Computed values

r2SCAN with semicore states gives an O atom (bonded to 1 In and 3 Zn at 1.87 to 2.16 Å) in amorphous 1:1:2 indium-gallium-zinc oxide (melt-quench model no. 7, without defects) (remark: such values missed their lab check; a learned potential made the glass) a nuclear quadrupole coupling constant C_Q of ¹⁷O of 2.07 MHz.

HSE06 gives Ca on Ga's site in wurtzite GaN (P63mc) (charge +1, spin 1, about Cs symmetry, nucleus: Ga with 4 N at 1.92 to 1.96 Å, 1.96 Å from the atom with the most spin, mean of 4 alike) (remark: the isotropic part lacks core polarization) a gallium-69 contact hyperfine constant of -50.7 MHz and an axial hyperfine coupling constant b of ⁶⁹Ga (with A∥ = a + 2b) of 0.97 MHz.

PBE0-D3(BJ)/SMD//B3LYP-D4 with no outer waters and a literature proton hydration energy predicts that the aqueous reduction [Cu(H2P2O7)(H2O)5] + e⁻ → [Cu(H2P2O7)(H2O)2]⁻ + 3 H2O (ligand, in any protonation state: pyrophosphate) (remark: the same calculation in ωB97M-V/SMD missed its lab check; the method's mean absolute error on like measurements is 0.38 V) has a standard electrode potential vs SHE of 0.29 V.

rev-vdW-DF2 on r2SCAN+rVV10 geometries gives the reaction Zn-O + H2 → Zn-H + H-O of one molecule with one Zn-O bond in vitreous ZnSnO3 (one typical site with d(Zn–O) = 1.99 Å, CN(attacked Zn) = 4 O, CN(leaving O) = 4 Zn, ∠Zn–O–Zn = 90°, 109° and 113° to this bond) (remark: not checked against measurements; a learned potential made the glass; the search is unsure in glasses with a metal) an energy of the pre-reaction complex relative to the gas-phase molecule and the bare glass of 1.30 eV.